Computed values

We ran r2SCAN with spin-orbit coupling on MgTi2Rh5Pd4 (space group Pmm2) and found that its mean spin-splitting energy ⟨ΔE⟩ at E_F (r²SCAN) is 17 meV.